Calculated properties

With r²SCAN, we obtain for tetragonal Ga<sub>2</sub>MnBaGe (space group P4/mmm) an atomic volume of 22 Å³/atom.